DFT results

An Ag-for-In substitution (Ag_In) in ZB indium arsenide was studied in r2SCAN+rVV10, where its distance from the Ag atom to its nearest neighbour, As (charge -1) equals 2.53 Å and its displacement of the Ag atom from the lattice site (charge -1) equals 0.04 Å. An Ag-for-Ga substitution (Ag_Ga) in CuAu-ordered Ga0.5Al0.5As (#115) (an ordered alloy) was studied in r2SCAN, where its distance from the Ag atom to its nearest neighbour, As (charge 0) equals 2.53 Å, its displacement of the Ag atom from the lattice site (charge 0) equals 0.02 Å, its distance from the Ag atom to its nearest neighbour, As (charge -1) equals 2.54 Å, its displacement of the Ag atom from the lattice site (charge -1) equals 0.01 Å, its distance from the Ag atom to its nearest neighbour, As (charge -2) equals 2.53 Å and its displacement of the Ag atom from the lattice site (charge -2) equals 0.02 Å.